First-principles data

We ran DFT (r2SCAN) on the (V_Hf + Si_Hf) complex in ordered Hf0.5Zr0.5O2 (space group Pc) (polar orthorhombic polymorph, Hf/Zr ordered in alternate (001) layers, net charge -4, local symmetry C1) and found that its d_min(Si–O) at the defect is 1.582 Å and its total spin moment m_spin is 0 μB.